Calculated properties

crystal & space group & system & theory & remark & result \\
\hline
Zn$_2$AcPAs$_4$ & I-42m & - & HISS+SOC & doubtful: the gap is so narrow that the bands may be crossed or inverted & computed band gap 0.1 eV \\
δ-Al$_3$Pd$_2$ & P-3m1 & +2% biaxial strain in the (11-20) plane, other dimensions held & HSE06 & without LO-TO splitting & maximum zone-center phonon frequency (no LO-TO splitting) 302 cm-1 \\
elemental nitrogen & P-1 & at 2 GPa & LDA & - & volume per atom 14 Å³/atom \\
AgHfGe & P-6m2 & - & PBEsol+SOC & - & N(E) within ~0.2 eV of E$_F$ 0.573 states/eV per atom \\